Relaxed structures from a DFT study of Pd on Si's site at the Frank partial of interstitial type in Si (Fd-3m)

They can include metastable forms and reference structures, such as a clean host or a free molecule. Learned potentials proposed many of the starting structures, and made any amorphous part.

The defect in the dipole's cell (PdSi623), relaxed in r2SCAN:
624
Lattice="20.0514 -20.3168 -0.0005 20.2121 20.3168 -0.0013 0 0 15.3992" pbc="T T T"
Si 25.358 -12.396 0.018
Si 18.653 -9.755 0.021
Si 14.122 -9.156 0.011
Si 20.902 -9.009 0.036
Si 14.139 -6.766 0.045
Si 25.572 6.787 0.035
Si 18.798 9.019 0.034
Si 25.584 9.181 0.001
Si 21.047 9.769 0.014
Si 14.328 12.403 0.016
Si 25.375 -10.053 0.05
Si 27.661 -9.526 0.09
Si 27.658 -7.143 0.098
Si 20.932 -6.656 0.071
Si 29.922 -6.554 0.1
Si 23.213 -5.971 0.084
Si 16.375 -5.895 0.065
Si 29.947 -4.157 0.121
Si 23.268 -3.592 0.116
Si 16.391 -3.515 0.112
Si 25.566 -2.902 0.127
Si 11.801 -2.811 0.12
Si 18.672 -2.737 0.116
Si 21.052 2.748 0.113
Si 27.928 2.857 0.109
Si 23.333 3.527 0.1
Si 16.457 3.602 0.129
Si 23.339 5.909 0.056
Si 16.498 5.978 0.091
Si 9.777 6.556 0.125
Si 18.777 6.667 0.07
Si 12.041 7.138 0.11
Si 12.037 9.52 0.089
Si 14.319 10.058 0.052
Si 25.652 -0.48 0.193
Si 18.729 -0.366 0.178
Si 21.011 0.375 0.169
Si 14.169 2.892 0.16
Si 9.756 4.16 0.173
Si 27.949 0.356 0.3
Si 14.179 0.472 0.273
Si 11.916 -0.296 0.425
Si 8.289 -1.339 1.475
Si 31.458 1.452 1.525
Si 6 -1.137 1.603
Si 35.777 -1.945 1.747
Si 33.662 -1.078 1.672
Si 5.943 1.124 1.662
Si 33.709 1.188 1.69
Si 3.832 1.953 1.748
Si 37.783 1.981 1.75
Si 22.065 18.349 1.74
Si 19.721 -19.146 1.763
Si 6.381 -4.766 1.844
Si 8.5 -3.633 1.843
Si 22.122 16.007 1.839
Si 19.914 19.159 1.76
Si 24.113 -16.064 1.875
Si 17.553 -15.993 1.853
Si 19.75 -15.204 1.865
Si 26.441 -13.256 1.942
Si 13.099 -13.171 1.886
Si 19.753 -12.872 1.904
Si 15.277 -12.209 1.901
Si 21.989 -12.145 1.921
Si 15.283 -9.857 1.933
Si 10.812 -9.565 1.9
Si 17.511 -9.008 1.949
Si 10.858 -7.187 1.893
Si 33.318 -4.721 1.894
Si 35.615 -4.247 1.871
Si 31.224 3.722 1.895
Si 6.359 4.736 1.9
Si 33.325 4.829 1.864
Si 28.846 7.226 1.9
Si 22.197 9.029 1.941
Si 28.89 9.603 1.899
Si 24.425 9.889 1.923
Si 17.7 12.154 1.917
Si 24.429 12.247 1.888
Si 19.935 12.882 1.897
Si 26.612 13.225 1.87
Si 13.245 13.268 1.94
Si 19.928 15.214 1.857
Si 28.741 -10.446 2.019
Si 22.014 -9.809 1.958
Si 24.29 -9.183 1.977
Si 30.996 -7.494 2.015
Si 24.317 -6.819 2.007
Si 17.529 -6.647 1.986
Si 26.599 -6.204 2.026
Si 12.981 -6.027 1.973
Si 19.793 -5.876 1.999
Si 12.971 -3.592 2.035
Si 19.831 -3.513 2.034
Si 22.124 -2.786 2.043
Si 15.234 -2.735 2.044
Si 24.499 2.746 2.025
Si 19.895 3.527 2.033
Si 26.749 3.621 2.021
Si 19.922 5.891 1.996
Si 26.731 6.057 1.966
Si 13.109 6.204 2.038
Si 22.185 6.666 1.977
Si 15.389 6.825 2.012
Si 8.694 7.492 2.034
Si 15.408 9.189 1.978
Si 17.683 9.818 1.955
Si 10.954 10.442 2.015
Si 26.651 -3.797 2.05
Si 28.932 -3.153 2.087
Si 22.187 -0.41 2.08
Si 24.482 0.345 2.1
Si 17.584 0.421 2.109
Si 17.605 2.797 2.055
Si 10.791 3.153 2.132
Si 13.072 3.796 2.075
Si 15.313 -0.34 2.169
Si 28.947 -0.714 2.318
Si 10.872 0.715 2.426
Si 8.816 -0.069 3.339
Si 30.927 0.163 3.371
Si 5.02 -1.927 3.55
Si 32.535 -1.56 3.629
Si 7.14 1.593 3.584
Si 34.683 1.963 3.617
Si 20.74 -18.344 3.693
Si 2.862 -1.16 3.655
Si 36.801 -1.141 3.671
Si 2.828 1.153 3.672
Si 36.821 1.174 3.69
Si 18.894 18.353 3.684
Si 20.825 -16.001 3.786
Si 23.044 -15.265 3.803
Si 16.472 -15.216 3.787
Si 23.078 -12.951 3.843
Si 16.438 -12.895 3.822
Si 18.649 -12.092 3.835
Si 11.959 -10.218 3.828
Si 9.708 -6.536 3.808
Si 5.176 -4.217 3.76
Si 9.725 -4.146 3.792
Si 32.255 -3.855 3.82
Si 7.441 3.878 3.821
Si 29.976 4.206 3.816
Si 34.517 4.253 3.781
Si 29.99 6.585 3.823
Si 32.128 7.738 3.811
Si 27.741 10.257 3.824
Si 21.048 12.11 3.825
Si 27.784 12.62 3.801
Si 23.261 12.92 3.809
Si 16.61 12.958 3.839
Si 23.22 15.242 3.769
Si 16.636 15.272 3.8
Si 18.852 16.01 3.778
Si 25.358 -12.395 3.867
Si 25.375 -10.051 3.9
Si 18.656 -9.752 3.871
Si 27.66 -9.523 3.94
Si 14.122 -9.155 3.861
Si 20.905 -9.006 3.886
Si 27.66 -7.14 3.949
Si 14.14 -6.765 3.895
Si 20.933 -6.655 3.92
Si 23.213 -5.968 3.934
Si 16.376 -5.894 3.914
Si 23.333 3.526 3.944
Si 23.338 5.909 3.904
Si 16.498 5.978 3.94
Si 18.778 6.667 3.918
Si 25.569 6.792 3.886
Si 18.799 9.019 3.883
Si 25.582 9.184 3.853
Si 12.037 9.521 3.938
Si 21.048 9.769 3.863
Si 14.321 10.056 3.901
Si 14.331 12.4 3.863
Si 29.924 -6.558 3.957
Si 29.945 -4.159 3.991
Si 23.265 -3.591 3.965
Si 16.392 -3.514 3.96
Si 25.555 -2.886 3.98
Si 11.801 -2.812 3.97
Si 18.674 -2.736 3.963
Si 18.739 -0.365 4.018
Si 21.026 0.376 4.002
Si 21.053 2.749 3.959
Si 27.924 2.843 3.951
Si 14.169 2.892 4.008
Si 16.457 3.602 3.978
Si 9.756 4.159 4.023
Si 9.777 6.556 3.974
Si 12.041 7.139 3.958
Si 25.586 -0.462 4.067
Si 14.179 0.471 4.12
Si 27.863 0.319 4.187
Si 11.915 -0.297 4.273
Si 8.284 -1.339 5.327
Si 31.385 1.375 5.383
Si 5.994 -1.137 5.455
Si 5.935 1.124 5.515
Si 33.673 1.164 5.5
Si 19.746 -19.148 5.627
Si 35.838 -1.944 5.614
Si 33.735 -1.1 5.556
Si 3.821 1.952 5.604
Si 37.818 1.983 5.621
Si 22.063 18.347 5.588
Si 19.912 19.157 5.61
Si 24.111 -16.066 5.726
Si 17.56 -15.991 5.705
Si 19.755 -15.202 5.717
Si 13.085 -13.192 5.734
Si 10.858 -7.187 5.744
Si 6.381 -4.766 5.697
Si 33.327 -4.73 5.746
Si 35.621 -4.246 5.724
Si 8.5 -3.634 5.694
Si 31.196 3.674 5.717
Si 6.357 4.735 5.749
Si 33.313 4.8 5.713
Si 24.428 12.248 5.739
Si 19.935 12.882 5.747
Si 26.612 13.224 5.723
Si 19.928 15.214 5.708
Si 22.123 16.006 5.689
Si 26.44 -13.256 5.791
Si 19.756 -12.87 5.756
Si 15.268 -12.223 5.751
Si 21.99 -12.145 5.772
Si 15.277 -9.866 5.783
Si 22.014 -9.809 5.808
Si 10.811 -9.565 5.751
Si 24.289 -9.184 5.827
Si 17.506 -9.014 5.799
Si 17.525 -6.652 5.835
Si 12.981 -6.027 5.823
Si 19.789 -5.88 5.848
Si 19.922 5.891 5.846
Si 26.726 6.051 5.814
Si 22.185 6.666 5.827
Si 28.84 7.23 5.753
Si 22.197 9.029 5.791
Si 15.409 9.188 5.827
Si 28.888 9.605 5.751
Si 17.684 9.817 5.805
Si 24.424 9.89 5.775
Si 17.701 12.153 5.767
Si 13.251 13.26 5.789
Si 28.741 -10.446 5.868
Si 31.001 -7.498 5.868
Si 24.314 -6.82 5.856
Si 26.594 -6.203 5.876
Si 26.635 -3.795 5.902
Si 12.971 -3.592 5.884
Si 19.825 -3.516 5.884
Si 28.913 -3.151 5.946
Si 22.116 -2.788 5.892
Si 15.234 -2.735 5.893
Si 22.156 -0.411 5.937
Si 24.485 2.748 5.877
Si 17.604 2.797 5.903
Si 19.894 3.527 5.881
Si 26.743 3.611 5.867
Si 13.073 3.795 5.924
Si 13.11 6.202 5.886
Si 15.39 6.824 5.862
Si 8.693 7.491 5.884
Si 10.956 10.439 5.866
Si 15.315 -0.34 6.014
Si 17.586 0.421 5.952
Si 24.431 0.35 5.969
Si 10.792 3.152 5.982
Si 28.845 -0.708 6.212
Si 10.875 0.714 6.275
Si 8.819 -0.07 7.186
Si 30.858 0.081 7.225
Si 5.011 -1.926 7.403
Si 7.144 1.593 7.43
Si 34.642 1.949 7.447
Si 32.528 -1.582 7.465
Si 2.85 -1.161 7.511
Si 36.828 -1.14 7.542
Si 2.824 1.153 7.535
Si 36.793 1.174 7.528
Si 18.913 18.354 7.549
Si 20.736 -18.346 7.565
Si 20.823 -16.003 7.64
Si 16.466 -15.225 7.636
Si 5.174 -4.214 7.611
Si 9.726 -4.147 7.642
Si 34.509 4.241 7.63
Si 23.218 15.243 7.622
Si 18.852 16.011 7.63
Si 23.042 -15.267 7.655
Si 23.076 -12.953 7.694
Si 16.431 -12.903 7.672
Si 25.356 -12.398 7.717
Si 18.644 -12.098 7.684
Si 11.957 -10.225 7.677
Si 25.373 -10.054 7.75
Si 18.651 -9.757 7.72
Si 14.119 -9.16 7.71
Si 20.9 -9.011 7.736
Si 14.137 -6.769 7.745
Si 9.708 -6.537 7.659
Si 32.247 -3.874 7.668
Si 7.442 3.878 7.67
Si 29.967 4.178 7.656
Si 29.989 6.567 7.666
Si 25.569 6.788 7.737
Si 32.124 7.728 7.661
Si 18.798 9.018 7.733
Si 25.582 9.181 7.703
Si 21.047 9.768 7.714
Si 27.743 10.251 7.679
Si 21.046 12.11 7.677
Si 14.333 12.398 7.715
Si 27.785 12.616 7.655
Si 23.258 12.921 7.66
Si 16.612 12.957 7.69
Si 16.637 15.271 7.652
Si 27.658 -9.527 7.789
Si 27.655 -7.145 7.798
Si 20.926 -6.66 7.77
Si 29.919 -6.564 7.805
Si 23.205 -5.974 7.784
Si 16.373 -5.897 7.764
Si 29.936 -4.167 7.839
Si 23.251 -3.598 7.816
Si 16.389 -3.517 7.81
Si 25.536 -2.89 7.833
Si 11.802 -2.812 7.82
Si 18.668 -2.738 7.813
Si 21.046 2.748 7.81
Si 27.901 2.828 7.804
Si 23.324 3.528 7.796
Si 16.459 3.601 7.828
Si 23.335 5.91 7.756
Si 16.499 5.977 7.79
Si 9.777 6.555 7.823
Si 18.778 6.666 7.769
Si 12.042 7.135 7.807
Si 12.039 9.516 7.786
Si 14.322 10.053 7.75
Si 25.531 -0.467 7.93
Si 18.722 -0.366 7.869
Si 20.999 0.376 7.856
Si 14.17 2.892 7.858
Si 9.756 4.158 7.872
Si 14.183 0.471 7.97
Si 11.919 -0.297 8.123
Si 27.789 0.305 8.059
Si 8.286 -1.339 9.173
Si 31.369 1.357 9.213
Si 5.997 -1.137 9.303
Si 33.652 1.156 9.346
Si 33.711 -1.107 9.403
Si 5.947 1.124 9.364
Si 19.703 -19.147 9.485
Si 6.38 -4.764 9.545
Si 8.5 -3.633 9.543
Si 35.819 -1.943 9.466
Si 3.836 1.952 9.453
Si 37.758 1.975 9.486
Si 22.12 16.008 9.542
Si 22.057 18.35 9.451
Si 19.904 19.159 9.48
Si 24.113 -16.065 9.576
Si 17.548 -15.998 9.56
Si 19.745 -15.208 9.569
Si 26.441 -13.257 9.641
Si 13.081 -13.203 9.583
Si 19.748 -12.876 9.606
Si 15.263 -12.229 9.6
Si 21.984 -12.15 9.622
Si 15.274 -9.872 9.632
Si 10.811 -9.573 9.602
Si 17.503 -9.018 9.649
Si 10.857 -7.192 9.594
Si 33.324 -4.735 9.597
Si 35.617 -4.246 9.573
Si 31.189 3.655 9.558
Si 6.359 4.734 9.599
Si 33.304 4.788 9.563
Si 28.849 7.202 9.608
Si 22.196 9.029 9.642
Si 28.892 9.587 9.604
Si 24.423 9.889 9.624
Si 17.7 12.153 9.62
Si 24.428 12.246 9.589
Si 19.934 12.883 9.599
Si 26.61 13.227 9.571
Si 13.249 13.255 9.639
Si 19.927 15.215 9.561
Si 28.74 -10.45 9.717
Si 22.008 -9.815 9.658
Si 24.284 -9.19 9.676
Si 31.001 -7.509 9.712
Si 24.306 -6.828 9.705
Si 17.521 -6.656 9.685
Si 26.586 -6.214 9.724
Si 12.981 -6.03 9.674
Si 19.783 -5.884 9.698
Si 26.623 -3.808 9.748
Si 12.971 -3.594 9.735
Si 19.817 -3.521 9.734
Si 22.104 -2.793 9.743
Si 15.234 -2.736 9.744
Si 24.473 2.744 9.729
Si 19.893 3.526 9.734
Si 26.732 3.606 9.72
Si 19.921 5.89 9.697
Si 26.724 6.044 9.666
Si 13.11 6.202 9.737
Si 22.184 6.666 9.679
Si 15.39 6.824 9.712
Si 8.694 7.489 9.733
Si 15.409 9.188 9.679
Si 17.684 9.817 9.656
Si 10.956 10.431 9.712
Si 28.898 -3.165 9.789
Si 22.125 -0.415 9.79
Si 24.384 0.346 9.822
Si 17.585 0.42 9.809
Si 17.604 2.797 9.756
Si 10.793 3.152 9.831
Si 13.073 3.795 9.774
Si 15.315 -0.341 9.868
Si 28.815 -0.724 10.042
Si 10.876 0.714 10.124
Si 8.821 -0.072 11.035
Si 30.812 0.082 11.074
Si 5.02 -1.927 11.252
Si 32.49 -1.579 11.31
Si 7.148 1.593 11.282
Si 34.546 1.928 11.339
Si 20.743 -18.346 11.399
Si 2.864 -1.16 11.36
Si 36.78 -1.144 11.412
Si 2.83 1.153 11.375
Si 36.722 1.17 11.402
Si 18.879 18.357 11.411
Si 20.824 -16.004 11.487
Si 23.042 -15.268 11.503
Si 16.451 -15.233 11.488
Si 23.075 -12.955 11.543
Si 16.422 -12.91 11.523
Si 18.637 -12.104 11.534
Si 11.959 -10.23 11.528
Si 9.708 -6.537 11.507
Si 5.175 -4.215 11.461
Si 9.726 -4.146 11.49
Si 32.242 -3.874 11.515
Si 7.443 3.878 11.521
Si 29.978 4.131 11.517
Si 34.49 4.228 11.487
Si 30.003 6.538 11.527
Si 32.125 7.72 11.513
Si 27.741 10.253 11.522
Si 21.047 12.11 11.526
Si 27.784 12.618 11.499
Si 23.259 12.92 11.509
Si 16.608 12.959 11.542
Si 23.219 15.242 11.47
Si 16.633 15.274 11.503
Si 18.847 16.013 11.481
Si 25.355 -12.401 11.566
Si 25.37 -10.058 11.599
Si 18.646 -9.763 11.57
Si 27.655 -9.534 11.637
Si 14.119 -9.162 11.561
Si 20.895 -9.016 11.586
Si 27.651 -7.155 11.645
Si 14.138 -6.77 11.595
Si 20.921 -6.666 11.619
Si 29.918 -6.585 11.645
Si 23.199 -5.982 11.633
Si 16.373 -5.898 11.615
Si 27.895 2.806 11.648
Si 23.336 5.909 11.608
Si 16.498 5.978 11.641
Si 18.778 6.666 11.619
Si 25.569 6.787 11.587
Si 18.798 9.018 11.584
Si 25.582 9.181 11.552
Si 12.038 9.518 11.638
Si 21.047 9.768 11.564
Si 14.32 10.055 11.601
Si 14.33 12.4 11.569
Si 29.933 -4.198 11.669
Si 23.242 -3.607 11.664
Si 16.389 -3.517 11.662
Si 25.526 -2.909 11.681
Si 11.802 -2.812 11.669
Si 18.67 -2.739 11.666
Si 18.726 -0.366 11.729
Si 21.006 0.375 11.722
Si 21.048 2.748 11.664
Si 14.17 2.892 11.709
Si 23.327 3.527 11.652
Si 16.458 3.602 11.679
Si 9.757 4.159 11.722
Si 9.777 6.556 11.674
Si 12.042 7.137 11.659
Si 25.493 -0.489 11.762
Si 14.181 0.471 11.821
Si 27.732 0.276 11.862
Si 11.917 -0.296 11.973
Si 8.29 -1.34 13.024
Si 6.001 -1.137 13.153
Si 5.944 1.124 13.212
Si 31.169 1.216 13.204
Si 33.5 1.154 13.242
Si 19.723 -19.148 13.317
Si 35.748 -1.937 13.336
Si 33.617 -1.108 13.282
Si 3.833 1.953 13.299
Si 37.786 1.977 13.307
Si 22.065 18.348 13.293
Si 19.915 19.157 13.318
Si 24.113 -16.064 13.425
Si 17.551 -15.997 13.404
Si 19.747 -15.207 13.416
Si 13.072 -13.215 13.438
Si 10.811 -9.569 13.449
Si 10.857 -7.19 13.442
Si 6.381 -4.766 13.394
Si 35.609 -4.246 13.423
Si 8.501 -3.634 13.393
Si 31.168 3.586 13.445
Si 6.359 4.735 13.449
Si 33.28 4.767 13.416
Si 28.849 7.215 13.447
Si 28.89 9.596 13.445
Si 24.429 12.247 13.438
Si 19.934 12.882 13.448
Si 26.612 13.225 13.42
Si 19.927 15.214 13.409
Si 22.121 16.006 13.39
Si 26.441 -13.257 13.491
Si 19.749 -12.876 13.454
Si 15.257 -12.234 13.451
Si 21.984 -12.152 13.471
Si 15.273 -9.874 13.483
Si 22.006 -9.818 13.507
Si 24.281 -9.196 13.526
Si 17.502 -9.018 13.499
Si 17.523 -6.656 13.536
Si 12.981 -6.028 13.523
Si 19.787 -5.882 13.549
Si 33.316 -4.724 13.451
Si 19.921 5.891 13.547
Si 26.732 6.047 13.513
Si 22.184 6.666 13.529
Si 22.197 9.029 13.492
Si 15.408 9.189 13.529
Si 17.683 9.817 13.505
Si 24.424 9.889 13.473
Si 17.7 12.153 13.468
Si 13.242 13.265 13.491
Si 28.74 -10.448 13.567
Si 30.996 -7.503 13.567
Si 24.301 -6.837 13.554
Si 26.58 -6.232 13.573
Si 26.618 -3.835 13.591
Si 12.971 -3.592 13.584
Si 19.824 -3.518 13.587
Si 28.89 -3.201 13.6
Si 22.115 -2.79 13.597
Si 15.234 -2.735 13.594
Si 24.49 2.743 13.581
Si 17.604 2.797 13.606
Si 19.893 3.527 13.586
Si 26.748 3.608 13.569
Si 13.073 3.796 13.625
Si 13.109 6.203 13.587
Si 15.389 6.825 13.563
Si 8.694 7.49 13.583
Si 10.954 10.436 13.566
Si 28.834 -0.788 13.718
Si 22.156 -0.414 13.655
Si 15.313 -0.34 13.719
Si 24.433 0.344 13.687
Si 17.583 0.421 13.661
Si 10.793 3.153 13.682
Si 10.876 0.715 13.975
Si 8.821 -0.07 14.886
Si 5.021 -1.927 15.1
Si 7.146 1.594 15.131
Si 34.604 1.942 15.135
Si 20.742 -18.344 15.244
Si 32.347 -1.481 15.185
Si 2.864 -1.16 15.206
Si 36.8 -1.142 15.234
Pd 30.477 0.121 15.165
Si 2.829 1.153 15.223
Si 36.765 1.173 15.213
Si 18.892 18.354 15.243
Si 20.825 -16.002 15.335
Si 16.459 -15.225 15.333
Si 5.176 -4.215 15.309
Si 9.727 -4.146 15.34
Si 34.503 4.237 15.326
Si 27.785 12.617 15.349
Si 23.219 15.242 15.32
Si 16.633 15.272 15.348
Si 18.848 16.01 15.329
Si 23.043 -15.265 15.353
Si 23.077 -12.952 15.393
Si 16.431 -12.902 15.37
Si 18.644 -12.097 15.383
Si 11.961 -10.219 15.376
Si 9.708 -6.537 15.357
Si 32.266 -3.81 15.366
Si 7.442 3.878 15.37
Si 29.988 4.194 15.379
Si 30.001 6.579 15.369
Si 32.129 7.737 15.363
Si 27.743 10.252 15.371
Si 21.048 12.11 15.375
Si 23.26 12.92 15.359
Si 16.608 12.958 15.389
